C2H2 on amorphous SiO2 with 4.1 OH/nm², molecular adsorbate, areal density 0.69 nm⁻²
functional: r²SCAN+rVV10
remark: one small patch, and a learned potential made the glass; the surface is metastable, as it has a lower form; at best metastable, as a reacted form is lower in r2SCAN+rVV10
deformation energy of the surface: 0.02 eV
deformation energy of the adsorbate: 0.00 eV
interaction energy of the deformed adsorbate and surface: -0.49 eV
nonlocal dispersion term of the adsorption energy: -0.13 eV
zero-point energy change on adsorption: 0.03 eV
highest harmonic wavenumber of the adsorbate: 3464 cm-1